compound, system, method, remark, ionisation energy (mean of both faces) [eV], electron affinity (mean of both faces) [eV], calculated band gap (counting any surface states) [eV]
"slab model of the monoclinic HfO2 (100) surface (P21/c, free-standing, 6 cation layers)", adsorbate-free (2 × 1) surface unit cell, one-shot HSE06 on r2SCAN+rVV10 orbitals and geometries, not checked against measurements; the k-mesh can miss a band edge, 8.30, 2.92, 5.4